Computed values

1. normal-density SiO2 continuous random network generated by bond switching, one CO molecule, at one cell's lowest site, centred 3 Å from the nearest atom of the undisturbed glass, closest contact C to O 2.97 Å: r2SCAN+rVV10 (remark: not checked against measurements; the glass is a bond-switching model) energy of solution from the gas phase (negative if energetically favourable) -0.32 eV, ZPE correction to the solution energy 0.03 eV
2. AlN (space group P63mc), C on N's site at the prismatic stacking fault on (11-20), with a shift of 1/2[1-101], charge -1: PBEsol on r2SCAN geometries (remark: not checked against measurements) ΔE_seg (site adjacent to the fault plane, nearest position, negative = segregation favored) 0.056 eV, segregation energy at the lowest-energy site near the fault (negative = bound) -0.004 eV
3. the reaction iPr-dad* → CH3CH(CH3)NCHCHNC(CH3)CH3* + H* on Ni/Si-terminated NiSi(111), iPr-dad: 1,4-diisopropyl-1,4-diazabutadiene: harmonic transition-state theory on r2SCAN+rVV10//rev-vdW-DF2 (remark: the same calculation in rev-vdW-DF2 missed its lab check on barriers) log10 of the reactive sticking probability at 300 °C 0.0
4. bare cubic TaN(100), distorted, surface N atom (bonded to Ta, and to 2 Si of the adsorbate; 1.3 Å above the adsorbate-free surface's top heavy atom) beside reacted trisilylamine (split into SiH2 (on N and Ta), 3 × H (on Ta) and H4NSi2 (on N and Ta)), coverage 0.65 per nm²: r2SCAN+rVV10 (remark: the thin slab distorts; the surface is metastable, as it has a lower form; other products may be lower) N–Ta bond length 2.01 Å, d_min(N_surf–Si_ads) 1.74 Å, d_max(N–Si_ads) 1.77 Å
5. TaN/GaN/TaN stack in short circuit ((0001)-oriented wurtzite film, N-terminated (111) electrodes), 8 cation planes thick, rock-salt TaN strained to fit the film, abrupt single-domain model: PBEsol with a finer k-mesh on r2SCAN+rVV10 geometries (remark: the same calculation in r2SCAN+rVV10 missed its lab check; an electrode reconstructed; includes any change in the interface's bonding) Δφ_Bn on switching P from pointing toward the electrode to pointing away from it 0.30 eV
6. gaseous ZnEtPh, name: ethyl(phenyl)zinc: PBE0-D3(BJ)//ωB97X-D3(BJ) (remark: not checked against measurements) ionisation energy (vertical) 8.58 eV, first adiabatic ionization energy 8.17 eV
7. rock salt ZnO with uncompensated vacancies on 4.17% of the O sites, stress-free, Zn48O46 cell: r2SCAN+rVV10 (remark: not checked against measurements) a-axis length 4.249 Å
8. BF* + * → B* + F* on Ir(111), with * a surface site: r2SCAN+rVV10//rev-vdW-DF2 (remark: not checked against measurements) ΔE of reaction with adsorbates at infinite separation 2.08 eV
9. W(CH3)(ads) → W(CH2)(ads) + H(ads) on the W(110) surface: harmonic transition-state theory on optB88-vdW//rev-vdW-DF2 (remark: the same calculation in rev-vdW-DF2 missed its lab check on barriers) log₁₀ of the forward rate constant k_f (s⁻¹) at 200 °C 7.5, log₁₀ of the forward rate constant k_f (s⁻¹) at 300 °C 8.2, log₁₀ of the forward rate constant k_f (s⁻¹) at 400 °C 8.6, log10 of the backward rate constant in site⁻¹ s⁻¹ at 300 °C and unit coverages 6.5
10. isolated neutral Si–Cs diatomic system, lowest electronic state found, positive if the Cs end is positive: scalar-relativistic r2SCAN electric dipole moment at an internuclear distance of 0.6 Å 1.88 D, electric dipole moment at an internuclear distance of 0.7 Å 4.09 D, electric dipole moment at an internuclear distance of 0.8 Å 5.06 D, electric dipole moment at an internuclear distance of 0.9 Å 4.83 D, electric dipole moment at an internuclear distance of 1 Å 4.62 D, electric dipole moment at an internuclear distance of 1.1 Å 4.07 D
11. bare TiN(100), reaction HfCl4 → HfCl3* + Cl* at a full inhibitor layer of ethanol (bound by EtOH → C2H5O* + ½ H2; 6.7 per nm²), less one molecule per cell,, 1.78 nm² cell: r2SCAN+rVV10 (remark: not checked against measurements) E(adsorbed products) − E(separated reactants) -2.92 eV
12. gas-phase oxidative addition Pt(acac)2 + H2O → PtH(acac)2(OH), acac: acetylacetonate: PW6B95-D3(BJ)//ωB97X-D3(BJ) (remark: the same calculation in ωB97M-V missed its lab check on activation energies) enthalpy of activation at 298 K (singlet pathway, from separated reactants) 204.3 kJ mol⁻¹
13. one tin atom on an unsupported 1H-TaS2 monolayer with a pair of sulfur vacancies stacked directly above one another in the two faces, where it lands: rev-vdW-DF2 (remark: the same calculation in r2SCAN+rVV10 missed its lab check) out-of-plane distance from the centre plane of the sheet 2.68 Å
14. cubic Y2O3, O vacancy defect, net spin 1 μB at charge +1 and 0 μB at charge 0: HISS (remark: such values missed their lab check) reorganisation energy λ for q = +1, starting at the q = 0 equilibrium geometry 0.83 eV, S (q = +1, from the q = 0 geometry) 18, ħω_eff, charge state q = +1, along the +1/0 configuration coordinate 38 meV, reorganisation energy λ for q = 0, starting at the q = +1 equilibrium geometry 0.80 eV, S (q = 0, from the q = +1 geometry) 18, ħω_eff, charge state q = 0, along the +1/0 configuration coordinate 38 meV
15. scission of CCN* into C2* and N* on the (100) face of the δ phase of Ni2Si terminated by Ni (axes b < a < c): harmonic transition-state theory on optB88-vdW//rev-vdW-DF2 (remark: the same calculation in rev-vdW-DF2 missed its lab check on barriers) log₁₀ of the forward rate constant k_f (s⁻¹) at 200 °C -6.7, log₁₀ of the forward rate constant k_f (s⁻¹) at 300 °C -3.4, log₁₀ of the forward rate constant k_f (s⁻¹) at 400 °C -1.0, log10 of the backward rate constant in site⁻¹ s⁻¹ at 300 °C and unit coverages -1.3
16. aqueous-phase H3PO4 attack cleaving the Zr–N linkage of the Zr(OH)3-NH2 cluster representing an oxidized zirconium nitride surface, 3 further explicit waters, etchant at 1 mol/L, a path on which the metal first binds the new group: LC-ωPBE-D3(BJ)/SMD//B3LYP-D4 (remark: this method missed its lab check; includes the metal's uptake of water; the metal may hold too few waters) free energy of the product complex with respect to the isolated reactants at 25 °C -163.4 kJ mol⁻¹